First-principles data

Task: estimate the HSE06 ΔSCF on r2SCAN+rVV10 geometries result for a Si atom (in Cl3Si; bonded to 3 Cl, and to O of the surface) of reacted SiCl4 (split into Cl3Si (on La and O) and Cl (on La)) on bare hexagonal La2O3(0001) (coverage 0.83 per nm²) (remark: not checked against measurements; other products may be lower; a little less sure, as it converged slowly).
Answer: XPS chemical shift of Si 2p3/2 vs. Si bonded to 4 Cl in SiCl$_{4}$(g) -1.96 eV

Task: estimate the r2SCAN ΔSCF on r2SCAN+rVV10 geometries result for a Si atom (bonded to N and 3 C) of intact adsorbed SiMe3(NMe2) on bare In0.5Ga0.5As(110) (coverage 0.69 per nm²) (remark: not checked against measurements; the alloy is an ordered stand-in).
Answer: Si 2p3/2 binding energy shift with respect to Si bound to one N and 3 C in gaseous (dimethylamino)trimethylsilane 0.21 eV, initial-state Si 2p3/2 binding-energy shift referenced to Si with one N and 3 C neighbors in gas-phase (CH3)3SiN(CH3)2 1.48 eV and ΔBE_final(Si 2p3/2) vs. Si bonded to N and 3 C in gas-phase SiMe3(NMe2) -1.27 eV

Q: What does PBEsol ΔSCF on r2SCAN+rVV10 geometries give for a Si atom (in C5H16NSi2; bonded to N and 2 C, and to Pt of the surface) of reacted SiMe3(NHSiMe3) (split into C5H16NSi2 (on Pt) and CH3 (on Pt)) on uncovered (111) face of platinum (surface coverage 0.94 nm⁻²) (remark: not checked against measurements; other products may be lower)?
A: The core-level Si 2p3/2 binding-energy shift (relative to Si bonded to N and 3 C in gaseous SiMe3(NHSiMe3), after adding the adsorbate-free surface's work function) is 0.02 eV.

Q: What does all-electron r2SCAN ΔSCF on r2SCAN+rVV10 geometries give for a Si atom (bonded to 2 H) of gaseous silylene (SiH2) (one molecule in free space)?
A: The XPS chemical shift of Si 2p3/2 vs. Si bonded to 4 H in SiH$_{4}$(g) is 1.07 eV.

Task: estimate the PBEsol ΔSCF on r2SCAN+rVV10 geometries result for a Si atom (bonded to 2 H and 2 N, and to O of the surface) of intact adsorbed SiH2(NEt2)2 on bare MgO(100) (coverage 0.57 per nm²) (remark: not checked against measurements).
Answer: ΔE$_{B}$ Si 2p3/2 relative to SiH2(NEt2)2 in the gas phase, Si with 2 H and 2 N neighbours -0.85 eV

Task: estimate the HSE06 ΔSCF on r2SCAN+rVV10 geometries result for a Si atom (bonded to 4 O, and to N of the surface) of intact adsorbed Si(OEt)4 on β-Si$_{3}$N$_{4}$ (0001) surface without adsorbates (surface coverage 0.67 nm⁻²) (remark: not checked against measurements; the surface is metastable, as it has a lower form; partly dissociated, with a bond stretched by over 18%).
Answer: core-level Si 2p3/2 binding-energy shift (relative to Si bonded to 4 O in gaseous Si(OEt)4) 1.11 eV

Q: What does r2SCAN ΔSCF on r2SCAN+rVV10 geometries give for a Si atom (in a molecule with no bond to the surface; bonded to 3 Cl and Si; one of 2 alike) of intact adsorbed Si2Cl6 on uncovered (111) face of iridium (surface coverage 0.98 nm⁻²) (remark: not checked against measurements; at best metastable, as a reacted form is lower; a charge-transfer final state, so the main line may lie higher)?
A: The work-function-corrected Si 2p3/2 BE shift (adsorbate-free surface Φ added) relative to Si bonded to 3 Cl and Si in gas-phase Si$_{2}$Cl$_{6}$ is -0.95 eV and the final-state part of ΔBE(Si 2p3/2) vs. Si bonded to 3 Cl and Si in Si$_{2}$Cl$_{6}$(g) (work function Φ of the adsorbate-free surface added) is -1.52 eV.

Task: estimate the r2SCAN ΔSCF on r2SCAN+rVV10 geometries result for a Si atom (bonded to Ti of the surface) of intact adsorbed SiI4 on bare TiN(100) (coverage 0.86 per nm²) (remark: not checked against measurements; partly dissociated, with a bond stretched by over 18%; at best metastable, as a reacted form is lower).
Answer: XPS chemical shift of Si 2p3/2 vs. Si bonded to 4 I in SiI$_{4}$(g) (adsorbate-free surface work function added) -6.72 eV, initial-state Si 2p3/2 binding energy shift (vs. Si bound to 4 I in gaseous SiI$_{4}$, work function of the adsorbate-free surface added) -3.73 eV and final-state (FS) term of the Si 2p3/2 CLS (ref. Si bound to 4 I in SiI$_{4}$ gas, adsorbate-free surface WF added) -2.99 eV

Task: estimate the PBEsol ΔSCF on r2SCAN+rVV10 geometries result for a Si atom (in Cl5Si2; bonded to 2 Cl and Si, and to O of the surface) of reacted Si2Cl6 (split into Cl5Si2 (on O) and Cl (on Zn)) on hydroxylated wurtzite ZnO(0001) (5.6 bridging OH/nm²) (surface coverage 0.92 nm⁻²) (remark: not checked against measurements; the slab has an unscreened polarization field; other products may be lower).
Answer: Si 2p3/2 binding energy minus that of Si bonded to 3 Cl and Si in gaseous Si$_{2}$Cl$_{6}$ -3.50 eV

Q: What does r2SCAN ΔSCF on r2SCAN+rVV10 geometries give for a Si atom (in Cl3Si; bonded to 3 Cl, and to Al of the surface) of the adsorbed product of the step SiCl4 → SiCl3* + Cl* on bare Al(111) (coverage 0.91 per nm²) (remark: not checked against measurements; the product may have lower forms)?
A: The XPS chemical shift of Si 2p3/2 vs. Si bonded to 4 Cl in SiCl$_{4}$(g) (adsorbate-free surface work function added) is -4.59 eV, the initial-state Si 2p3/2 binding energy shift (vs. Si bound to 4 Cl in gaseous SiCl$_{4}$, work function of the adsorbate-free surface added) is -1.92 eV and the final-state (FS) term of the Si 2p3/2 CLS (ref. Si bound to 4 Cl in SiCl$_{4}$ gas, adsorbate-free surface WF added) is -2.67 eV.

Q: What does RPBE ΔSCF on r2SCAN+rVV10 geometries give for a Si atom (bonded to 3 F, and to Cu of the surface) of intact adsorbed SiF3 on uncovered (111) face of copper (surface coverage 1.14 nm⁻²) (remark: not checked against measurements)?
A: The XPS chemical shift of Si 2p3/2 vs. Si bonded to 4 H in SiH$_{4}$(g) (adsorbate-free surface work function added) is -0.83 eV.